When a defect pair of Sr on the La site and N on the O site (Sr_La–N_O) in rhombohedral perovskite lanthanum aluminate is calculated with PBE0 (remark: the host may rearrange around N_O–Sr_La(+1)), the metastable transition level above valence band (+1/0) is 1.96 eV.

We ran HSE06 hybrid DFT on the Ga self-interstitial (Gaᵢ) in GaMg₂N₄P in Pmn2₁ and found that its transition level above valence band (+3/+1) is 2.14 eV and its transition level below conduction band (+3/+1) is 1.91 eV.

When CoFeHf₂In₂Ir₂ in P4̄m2 is calculated with r2SCAN meta-GGA, the magnetic moment is 0.10 μB/atom.

We ran r2SCAN+rVV10 on CuAu2InTe4 in I-42m and found that its field gradient Vzz (Au) is -4.43 ×10²¹ V/m² and its field gradient's asymmetry (Au) is 0.00.

We ran HSE06 hybrid DFT on the Sb self-interstitial (Sbᵢ) in GST124 in R3m and found that its transition level above valence band (+3/+1) is 0.25 eV and its transition level below conduction band (+3/+1) is 0.15 eV.

When 197Au Mössbauer spectroscopy of AuHf₂Mn in P4/mmm is calculated with r2SCAN meta-GGA, the quadrupole splitting (Au) is -1.94 mm/s, the field gradient Vzz (Au) is -18.3 ×10²¹ V/m² and the field gradient's asymmetry (Au) is 0.00.

We ran r2SCAN with HSE06 band edges on Pr on the La site (Pr_La) in AlLa₃O₆ in Cmc2₁ (lattice site 4a (0 0.11 0), growth environment most favourable for its incorporation) and found that its formation energy with Fermi level in mid gap is 0.00 eV.

We ran HSE06+SOC on n-type carriers in strontium lithium nitridoaluminate in P1̄ and found that its highest power factor over relaxation time (300 K) is 7.8 ×10¹⁰ W/(m K² s).

When Sb on the Te site (Sb_Te) in barium tellurite in P2₁/m (in the growth regime where the defect forms most readily) is calculated with r2SCAN with HSE06 band edges (remark: further charges may be stable), the formation energy with Fermi level at valence band top (charge +1) is -0.23 eV.

When the 99Ru Mössbauer spectrum of La4RuSb in P21/m is calculated with r2SCAN meta-GGA, the isomer shift against Ru metal (Ru) is 0.19 mm/s, the quadrupole coupling (Ru) is 0.76 mm/s, the field gradient Vzz (Ru) is 9.85 ×10²¹ V/m² and the field gradient's asymmetry (Ru) is 0.07.

We ran r2SCAN meta-GGA on AuIn in Cmcm and found that its field gradient Vzz (Au) is 14.8 ×10²¹ V/m², its field gradient's asymmetry (Au) is 0.06, its quadrupole coupling size (Au) is 195 MHz and its highest NQR line (Au) is 97.6 MHz.

When SnNb2O6 in C2/c (on the r2SCAN structure) is calculated with an optimally tuned hybrid with spin-orbit coupling, the calculated least direct gap is 3.27 eV.

When CrPt₆Sn in P4/mmm is calculated with r2SCAN+SOC, the orbital moments (spins along c, Cr) is 0.136 μB and the orbital moments (spins along a, Cr) is 0.128 μB.

When strontium chromate in P2₁/c (geometry optimized with r2SCAN) is calculated with G0W0@PBE, the calculated least direct gap is 5.08 eV.

When Si on the Al site (Si_Al) in Al₁₇N₃O₂₁ in P1 (lattice site 1a (0.65 0.66 0.68), growth environment most favourable for its incorporation) is calculated with r2SCAN with HSE06 band edges (remark: further charges may be stable), the formation energy with Fermi level in mid gap is 0.68 eV.

When free holes in Mo₂S₂Se₄Ti in P3m1 is calculated with HSE06+SOC, the Seebeck coefficient at 300 K (doping 1e+19 per cm³) is 8 μV/K.

When a F interstitial defect (Fᵢ) in rutile titanium dioxide in P4₂/mnm is calculated with r2SCAN with HSE06 band edges, the transition level above valence band (+1/-1) is 1.78 eV and the transition level below conduction band (+1/-1) is 1.61 eV.

We ran r2SCAN with HSE06 band edges on vanadium on the Zr site in Ca₂O₈Zr₃ in C2/m (site multiplicity 4, Wyckoff letter h, frac. coords 0 0.26 0.5) and found that its emission width at 300 K (hole capture at charge 0) is 0.69 eV.

We ran DD-RSH-CAM on a H interstitial defect (Hᵢ) in GeS₂Tl in Pnma and found that its transition level above valence band (+1/-1) is 1.74 eV and its transition level below conduction band (+1/-1) is 0.57 eV.

When n-type carriers in potassium tetrachloroaurate in P2₁/c is calculated with HSE06+SOC, the Seebeck coefficient at 300 K (doping 1e+21 per cm³) is -51 μV/K.

When a substitutional Ga dopant (Ga_Si) in open-framework silicon (Si24) (8f (0, 0.43, 0.16), growth conditions giving the lowest defect formation energy) is calculated with r2SCAN with HSE06 band edges, the formation energy with Fermi level at valence band top (charge 0) is 0.93 eV and the formation energy with Fermi level at valence band top (charge -1) is 0.96 eV.

We ran r2SCAN meta-GGA on 193Ir Mössbauer spectroscopy of IrNi₄V in C2/m and found that its quadrupole splitting (Ir) is 1.40 mm/s, its field gradient Vzz (Ir) is 8.59 ×10²¹ V/m² and its field gradient's asymmetry (Ir) is 0.59.

When FeIrP₂Sr in I4̄m2 is calculated with r2SCAN meta-GGA (remark: The state that began with all its spins parallel has lost its moments, and lies 6.1 meV per spin above this order in r2SCAN, which is far less than parallel spins do in the model. So its spins don't follow the model, and none of these values can be relied on), the Curie Weiss temperature is -961 K.

When Fe₃MnZr₂ in P6₃/mmc is calculated with r2SCAN+SOC, the orbital moments (spins along c, Zr) is -0.019 μB, the orbital moments (spins along c, Mn) is -0.005 μB, the orbital moments (spins along c, Fe) is 0.045 μB, the orbital moments (spins along a, Zr) is -0.023 μB, the orbital moments (spins along a, Mn) is 0.001 μB and the orbital moments (spins along a, Fe) is 0.043 μB.